Computed values

formula, space group, system, method, remark, result, experimental value
Cu3Ag, I4/mmm, on the lattice of Cu3In, PBEsol+SOC, -, DOS within ~0.2 eV of EF 0.323 states/eV per atom, -
L10 TiIr, -, shear strain of +5.4% between the [001] and [100] directions, DFT-HSE06, -, DOS within ~0.2 eV of EF 0.592 states/eV per atom; mean magnitude of the group velocity on the Fermi surface 5.716 10⁵ m/s; strain-induced change in total energy 10.68 meV per atom; τ_shear 4.508 GPa, -
ZrPt2S2Se4, P-3m1, -, TPSS, -, DOS within ~0.2 eV of EF 0.138 states/eV per atom, -
cubic Sn₃CdS₄, "Pm3̄m, #221", -2.4% biaxial strain parallel to (001), DFT-r2SCAN, -, DOS within ~0.2 eV of EF 0.129 states/eV per atom; strain-induced change in total energy 14.68 meV per atom; mean in-plane normal stress in the tension-positive convention -4.245 GPa, -
ε-Cu₃Sn, "Pmmn, #59", -, MS-B86bl, -, DOS within ~0.2 eV of EF 0.267 states/eV per atom, -
rhombohedral Pd₆Cu, "R3̄, #148", -, DFT-r2SCAN, -, DOS within ~0.2 eV of EF 1.740 states/eV per atom; polycrystalline shear modulus in the Voigt-Reuss-Hill approximation 43.80 GPa; Hill-averaged Young's modulus 121.6 GPa; single-crystal elastic constant C11 260.2 GPa; single-crystal elastic constant C12 149.8 GPa; single-crystal elastic constant C13 134.2 GPa, -
tetragonal MgZnSiAl₂, "I4mm, #107", +3% [110] uniaxial strain, TASK, -, DOS within ~0.2 eV of EF 0.266 states/eV per atom, -
orthorhombic TiIr₂B₄, "Immm, #71", -, BLYP, -, DOS within ~0.2 eV of EF 0.313 states/eV per atom, -
rhombohedral Ni₂Cu₄Al, "R3m, #160", -0.8% biaxial strain parallel to (0001), DFT-HSE06, -, DOS within ~0.2 eV of EF 0.273 states/eV per atom; maximum site-projected spin moment 1.085 μB, -
tetragonal AuCu₂Hg, "I4̄m2, #119", -, BEEF-vdW, -, DOS within ~0.2 eV of EF 0.296 states/eV per atom; mean magnitude of the group velocity on the Fermi surface 12.14 10⁵ m/s, -
monoclinic FeTeSe, "P2/m, #10", -, optB88-vdW, -, DOS within ~0.2 eV of EF 0.230 states/eV per atom, -
orthorhombic WOs₃, "Pmmn, #59", -, DFT-HSE06, -, DOS within ~0.2 eV of EF 0.630 states/eV per atom, -
trigonal Sn₂ZrSe₄Te₂, "P3̄m1, #164", -, DFT (LDA), -, DOS within ~0.2 eV of EF 0.256 states/eV per atom, -
cubic perovskite SrFeO3, Pm-3m, -, WC, -, DOS within ~0.2 eV of EF 0.214 states/eV per atom; DOS spin polarization near EF -23.95 %; maximum site-projected spin moment 2.895 μB, "ordered moment 2.7 μB (cubic perovskite, for Fe, 77 K, stoichiometric, helical order)"
tetragonal Pt₄NiCu₅, "P4/mmm, #123", -1% biaxial strain parallel to (001), DFT (LDA), doubtful, DOS within ~0.2 eV of EF 1.051 states/eV per atom; DOS spin polarization near EF -18.29 %; maximum site-projected spin moment 0.294 μB, -
VRh, Pmma, -, PBEsol+SOC, -, DOS within ~0.2 eV of EF 1.401 states/eV per atom, -
trigonal Fe₂Ni, "P3̄m1, #164", -1% biaxial strain parallel to (112̄0), DFT-PBEsol, -, DOS within ~0.2 eV of EF 1.357 states/eV per atom; mean magnitude of the group velocity on the Fermi surface 2.546 10⁵ m/s; maximum site-projected spin moment 2.344 μB; strain-induced change in total energy 2.676 meV per atom; mean in-plane normal stress in the tension-positive convention -3.625 GPa, -
cubic NbRuCu₄, "F4̄3m, #216", -, BLYP, -, DOS within ~0.2 eV of EF 0.688 states/eV per atom, -
RuBi2, Fm-3m, -, SCAN, -, DOS within ~0.2 eV of EF 0.625 states/eV per atom; mean magnitude of the group velocity on the Fermi surface 5.937 10⁵ m/s; total energy with respect to the C2/m structure 116.8 meV per atom, -
cubic Co₃BSn, "Pm3̄m, #221", shear strain of +0.75% between the [001] and [110] directions, LAK, -, DOS within ~0.2 eV of EF 0.745 states/eV per atom; strain-induced change in total energy 0.121 meV per atom; τ_shear 0.455 GPa, -
orthorhombic AgO₂F, "C222₁, #20", -, rev-vdW-DF2, -, DOS within ~0.2 eV of EF 0.166 states/eV per atom, -
anti-ReO3-type Na₃N, -, -, M06-SX, -, DOS within ~0.2 eV of EF 0.625 states/eV per atom; mean magnitude of the group velocity on the Fermi surface 1.022 10⁵ m/s, -
Hf5Fe4Ge, P4/mmm, -, HISS, "doubtful: a missing or small moment may come from starting with too little spin, or none", DOS within ~0.2 eV of EF 0.276 states/eV per atom, -
Sr3PtIn3Sn2, P-62m, -0.5% uniaxial strain along [0001], DFT-r2SCAN, -, DOS within ~0.2 eV of EF 0.372 states/eV per atom, -